Simulation summary

At the GGA-PBEsol level, Cu5Fe3 in P2/m, #10 (remark: doubtful: the cells may be in different spin or electronic states, so their differences needn't come from the stated change) shows a ⟨d_NN⟩ (Cu site, 12-fold coordination) of 2.528 angstrom.